1. RuBaAs₂ in R3̄m: DFT (r2SCAN) density 7.114 g/cm³, mean distance to the nearest neighbour 2.741 Å, lattice constant a 4.260 Å, lattice constant c 17.30 Å, mean distance from the Ru site to its 6 nearest neighbours 2.566 Å
2. Pt₂RbSe₃ in R3̄m: DFT (r2SCAN) density 7.264 g/cm³, mean distance to the nearest neighbour 2.633 Å, lattice constant a 7.431 Å, lattice constant c 20.44 Å, mean distance from the Rb site to its 19 nearest neighbours 4.012 Å